Computed values

ZrNb<sub>3</sub> (space group #71) / DFT (r2SCAN) / shear elastic modulus: 31 GPa / E: 86 GPa; vs lab value: Nb0.75Zr0.25 (alloy): Young's modulus = 77.2 GPa (polycrystal, 77 K, 0.25 mm wire)
W<sub>2</sub>Al (space group #164), (10-12) slab / DFT (r2SCAN) / work function φ: 4.42 eV